According to r2SCAN+U+rVV10, the (011) Mo2Li2O7 surface in C2/c has an ionization potential (IP) of 8.37 eV.
According to r2SCAN+rVV10, the (001) tetragonal WSrO4 surface has an ionization potential (IP) of 7.50 eV.